Calculated properties

Within DFT-r2SCAN, calcium cobalt nitride (Ca₃Co₃N₅) (space group P1̄, No. 2) is found to have a Co–N nearest-neighbor distance of 1.81 Å and a Ca–N nearest-neighbor distance of 2.33 Å.